First-principles data

DFT (r2SCAN) run on NaTaN2 [R-3m], (10-14) surface finished: specific surface energy = 0.9 J/m2
DFT (r2SCAN) run on rhombohedral BaHf(BO3)2(0001) slab [R-3] (remark: may be polar) finished: specific surface energy = 1.9 J/m2
DFT (r2SCAN) run on TiMoN2 [Pmmn], (001) surface finished: specific surface energy = 2.2 J/m2
DFT (r2SCAN) run on Pd4Cu3 [C2/m], (421) surface finished: specific surface energy = 1.6 J/m2
DFT (r2SCAN) run on BaNiZn2 [Cmcm], (112) surface, no spin finished: specific surface energy = 0.7 J/m2
DFT (r2SCAN) run on cubic ScPd6Sn(100) slab [Fm-3m] finished: specific surface energy = 1.7 J/m2
DFT (r2SCAN) run on tetragonal Pd4S (tetrapalladium sulfide) [P-421c], (100) surface (remark: perhaps lowered by a distortion) finished: specific surface energy = 1.2 J/m2
DFT (r2SCAN) run on Ti4Sb3 [I-43d], (321) surface finished: specific surface energy = 1.2 J/m2
DFT (r2SCAN) run on Mn2FeGa3 [Cmce], (011) surface finished: specific surface energy = 1.6 J/m2
r2SCAN+rVV10 run on triclinic Zn3Bi4Sb2(10-1) slab [P-1] (remark: perhaps lowered by a distortion) finished: specific surface energy = 0.5 J/m2
DFT (r2SCAN) run on Sc3ReO [Pm-3m], (221) surface (remark: perhaps lowered by a distortion) finished: specific surface energy = 1.6 J/m2
DFT (r2SCAN) run on fresnoite-type K2V3O8(100) slab finished: specific surface energy = 0.7 J/m2
DFT (r2SCAN) run on Ta4Os [R-3m], (01-18) surface finished: specific surface energy = 3.0 J/m2
r2SCAN+rVV10 run on cubic Nd3Au3Sb4(110) slab [I-43d] finished: specific surface energy = 1.2 J/m2
DFT (r2SCAN) run on hexagonal HfSe(10-11) slab [P-6m2] finished: specific surface energy = 1.4 J/m2
DFT (r2SCAN) run on orthorhombic Bi3InO6(010) slab [Cmc21] finished: specific surface energy = 0.5 J/m2
DFT (r2SCAN) run on BaPdS2 [Cmcm], (110) surface finished: specific surface energy = 0.4 J/m2
DFT (r2SCAN) run on orthorhombic Y12Cu5In(110) slab [Immm] (remark: perhaps lowered by a distortion) finished: specific surface energy = 1.1 J/m2
r2SCAN+rVV10 run on trigonal Sr2Ir(0001) slab [P-3m1] finished: specific surface energy = 0.2 J/m2
DFT (PBEsol) run on monoclinic Ti5N2(100) slab [C2/c] finished: specific surface energy = 2.4 J/m2
r2SCAN+rVV10 run on triclinic Te17Se12(01-1) slab [P1] finished: specific surface energy = 0.3 J/m2
DFT (r2SCAN) run on IrP3O9 [P-1], (010) surface (remark: may be polar) finished: specific surface energy = 1.0 J/m2
r2SCAN+rVV10 run on monoclinic P4O8 (tetraphosphorus octoxide) [C2/c], (001) surface finished: specific surface energy = 0.2 J/m2
DFT (r2SCAN) run on triclinic Y8Sc7InO24(1-10) slab [P-1] finished: specific surface energy = 1.4 J/m2
DFT (r2SCAN) run on TaNi7P2 [I4/mmm], (118) surface, no spin finished: specific surface energy = 1.7 J/m2
r2SCAN+D4 run on BiZr4Te3 [P-6m2], (10-11) surface finished: specific surface energy = 0.8 J/m2
DFT (r2SCAN) run on Sr2Rh2Zn [Immm], (001) surface finished: specific surface energy = 0.8 J/m2
r2SCAN+U run on NdIG (Nd3Fe5O12), (110) surface finished: specific surface energy = 2.0 J/m2
DFT (r2SCAN) run on rhombohedral Zr5Sn2C3(01-12) slab [R-3m] finished: specific surface energy = 1.7 J/m2
DFT (r2SCAN) run on tetragonal SmNi2Sn2(201) slab [P4/nmm], no spin finished: specific surface energy = 1.2 J/m2
DFT (r2SCAN) run on Sc7In8TiSe16 [C2/m], (13-1) surface finished: specific surface energy = 0.4 J/m2
DFT (r2SCAN) run on triclinic Pd13B2(011) slab [P-1] finished: specific surface energy = 1.6 J/m2